First-principles data

HSE06 gives S on O's site next to S on O's site in α-quartz SiO2 (P3221) (charge +1, spin 1/2, about C2 symmetry, nucleus: Si with 3 O at 1.59 to 1.60 Å and 1 S at 2.15 Å, 2.15 Å from the atom with the most spin, mean of 2 alike) a net spin on the atom (in its Voronoi cell) of 0.013 electrons and a net d spin on the atom (in its PAW sphere) of 0.002 electrons.
r²SCAN predicts that Ti on Hf's site next to interstitial H in monoclinic HfO2 (P21/c) (net spin 0 μB at charge +1 and 1 μB at charge 0, in a metastable form at charge +1) has a mass-weighted displacement ΔQ between the charge states (+1/0) of 1.66 amu^½ Å and a largest displacement of an atom between the charge states (+1/0) of 0.14 Å.